{"formula": "orthorhombic CaFe₃O₅", "sg": "Cmcm", "xc": "r2SCAN+U", "Ca phonon band center [cm-1]": 231, "Fe phonon band center [cm-1]": 226, "O phonon band center [cm-1]": 407}
{"formula": "trigonal ZrAl₄C₄", "sg": "P3̄m1", "xc": "r²SCAN", "average phonon wavenumber [cm-1]": 450, "T_D derived from the average phonon frequency [K]": 863, "largest gap in the vibrational density of states (VDOS) [cm-1]": 22, "ZPE [meV atom⁻¹]": 83.6, "c_v at 298 K [J/(g K)]": 0.616}
{"formula": "orthorhombic SrMg₂O₃", "sg": "Immm", "xc": "r²SCAN", "Sr phonon band center [cm-1]": 132, "Mg phonon band center [cm-1]": 366, "O phonon band center [cm-1]": 401}
{"formula": "cubic RhSn", "sg": "P2₁3", "xc": "r²SCAN", "Rh phonon band center [cm-1]": 137, "Sn phonon band center [cm-1]": 143}
{"formula": "Rb2NaGaF6", "sg": "Fm-3m", "xc": "r²SCAN", "Rb phonon band center [cm-1]": 92, "Na phonon band center [cm-1]": 209, "Ga phonon band center [cm-1]": 259, "F phonon band center [cm-1]": 274}
{"formula": "monoclinic ScV₂O₆", "sg": "Cm", "xc": "r2SCAN+U", "Sc phonon band center [cm-1]": 238, "V phonon band center [cm-1]": 344, "O phonon band center [cm-1]": 439}
{"formula": "orthorhombic HfFeSi", "sg": "Pnma", "xc": "r²SCAN", "average phonon wavenumber [cm-1]": 231, "T_D derived from the average phonon frequency [K]": 443, "largest gap in the vibrational density of states (VDOS) [cm-1]": 71, "ZPE [meV atom⁻¹]": 43.0, "c_v at 298 K [J/(g K)]": 0.253}
{"formula": "triclinic InVO(PO₄)", "sg": "P1̄", "xc": "r2SCAN+U", "In phonon band center [cm-1]": 132, "V phonon band center [cm-1]": 304, "P phonon band center [cm-1]": 641, "O phonon band center [cm-1]": 504}
{"formula": "trigonal CaGeWO₆", "sg": "P3̄1c", "xc": "r²SCAN", "Ca phonon band center [cm-1]": 195, "Ge phonon band center [cm-1]": 267, "W phonon band center [cm-1]": 177, "O phonon band center [cm-1]": 475}
{"formula": "La2ThS5", "sg": "Pnma", "xc": "r²SCAN", "La phonon band center [cm-1]": 106, "Th phonon band center [cm-1]": 103, "S phonon band center [cm-1]": 219}
{"formula": "Hg4BeSe5", "sg": "I-4", "xc": "r2SCAN+rVV10", "Hg phonon band center [cm-1]": 58, "Be phonon band center [cm-1]": 432, "Se phonon band center [cm-1]": 150}
{"formula": "monoclinic Cs₂NaVO₄", "sg": "P2₁/m", "xc": "r²SCAN", "Cs phonon band center [cm-1]": 65, "Na phonon band center [cm-1]": 200, "V phonon band center [cm-1]": 415, "O phonon band center [cm-1]": 383}
{"formula": "tetragonal ordered Mg₀.₅Cd₀.₅Se", "sg": "I4̄2d", "xc": "r2SCAN+rVV10", "Mg phonon band center [cm-1]": 251, "Cd phonon band center [cm-1]": 99, "Se phonon band center [cm-1]": 142}
{"formula": "tetragonal CdGa₂SnAs₄", "sg": "I4̄2m", "xc": "r2SCAN+rVV10", "Cd phonon band center [cm-1]": 108, "Ga phonon band center [cm-1]": 165, "Sn phonon band center [cm-1]": 139, "As phonon band center [cm-1]": 177}
{"formula": "rhombohedral Sc(HCO₂)₃", "sg": "R3̄c", "xc": "r2SCAN+rVV10", "Sc phonon band center [cm-1]": 276, "H phonon band center [cm-1]": 1646, "C phonon band center [cm-1]": 922, "O phonon band center [cm-1]": 464}
{"formula": "monoclinic Ca₂YAgSe₄", "sg": "P2/m", "xc": "r2SCAN+rVV10", "Ag phonon band center [cm-1]": 43, "Ca phonon band center [cm-1]": 178, "Y phonon band center [cm-1]": 134, "Se phonon band center [cm-1]": 130}
{"formula": "Ag2HgSnTe2Se2", "sg": "C2", "xc": "r2SCAN+rVV10", "average phonon wavenumber [cm-1]": 104, "T_D derived from the average phonon frequency [K]": 200, "largest gap in the vibrational density of states (VDOS) [cm-1]": 19, "ZPE [meV atom⁻¹]": 19.4, "c_v at 298 K [J/(g K)]": 0.205}
{"formula": "ZnGeP2", "sg": "P-4m2", "xc": "r²SCAN", "Zn phonon band center [cm-1]": 162, "Ge phonon band center [cm-1]": 193, "P phonon band center [cm-1]": 312}
{"formula": "marcasite LiO₂", "xc": "r²SCAN", "Li phonon band center [cm-1]": 355, "O phonon band center [cm-1]": 409}
{"formula": "triclinic ordered Hf₀.₇₅Zr₀.₂₅O₂", "sg": "P1", "xc": "r²SCAN", "Hf phonon band center [cm-1]": 163, "Zr phonon band center [cm-1]": 232, "O phonon band center [cm-1]": 463}
{"formula": "orthorhombic MnFeGaO₄", "sg": "Imma", "xc": "r2SCAN+U", "Mn phonon band center [cm-1]": 212, "Fe phonon band center [cm-1]": 246, "Ga phonon band center [cm-1]": 226, "O phonon band center [cm-1]": 443}
{"formula": "scheelite LuNbO₄", "sg": "I4₁/a", "xc": "r²SCAN", "Lu phonon band center [cm-1]": 128, "Nb phonon band center [cm-1]": 261, "O phonon band center [cm-1]": 445}
{"formula": "cubic V₃Zn₂N", "sg": "P4₁32", "xc": "r²SCAN", "average phonon wavenumber [cm-1]": 290, "T_D derived from the average phonon frequency [K]": 556, "largest gap in the vibrational density of states (VDOS) [cm-1]": 233, "ZPE [meV atom⁻¹]": 53.9, "c_v at 298 K [J/(g K)]": 0.421}
{"formula": "orthorhombic SrSn₄", "sg": "Cmcm", "xc": "r²SCAN", "Sr phonon band center [cm-1]": 101, "Sn phonon band center [cm-1]": 79}
{"formula": "Sb2Te2S", "sg": "R-3m", "xc": "r2SCAN+rVV10", "average phonon wavenumber [cm-1]": 105, "T_D derived from the average phonon frequency [K]": 202, "largest gap in the vibrational density of states (VDOS) [cm-1]": 0, "ZPE [meV atom⁻¹]": 19.5, "c_v at 298 K [J/(g K)]": 0.229}
{"formula": "ZnSnSbAs", "sg": "Cc", "xc": "r2SCAN+rVV10", "average phonon wavenumber [cm-1]": 143, "T_D derived from the average phonon frequency [K]": 274, "largest gap in the vibrational density of states (VDOS) [cm-1]": 13, "ZPE [meV atom⁻¹]": 26.6, "c_v at 298 K [J/(g K)]": 0.250}
{"formula": "CaPd2P2", "sg": "I4/mmm", "xc": "r²SCAN", "Ca phonon band center [cm-1]": 173, "Pd phonon band center [cm-1]": 97, "P phonon band center [cm-1]": 271}
{"formula": "YTiGe", "sg": "I4/mmm", "xc": "r²SCAN", "Y phonon band center [cm-1]": 141, "Ti phonon band center [cm-1]": 192, "Ge phonon band center [cm-1]": 160}
{"formula": "tetragonal ordered BeTe₀.₅Se₀.₅", "sg": "I4̄2d", "xc": "r²SCAN", "Be phonon band center [cm-1]": 454, "Te phonon band center [cm-1]": 126, "Se phonon band center [cm-1]": 164}
{"formula": "orthorhombic C₁₀H₈CdN₆S₂", "sg": "Cmce", "xc": "r2SCAN+rVV10", "Cd phonon band center [cm-1]": 113, "C phonon band center [cm-1]": 834, "N phonon band center [cm-1]": 653, "H phonon band center [cm-1]": 1676, "S phonon band center [cm-1]": 211}
{"formula": "monoclinic SbO(PO₄)", "sg": "C2/c", "xc": "r²SCAN", "Sb phonon band center [cm-1]": 242, "P phonon band center [cm-1]": 653, "O phonon band center [cm-1]": 519}
{"formula": "In2SiS3", "sg": "P-1", "xc": "r2SCAN+rVV10", "In phonon band center [cm-1]": 60, "Si phonon band center [cm-1]": 384, "S phonon band center [cm-1]": 227}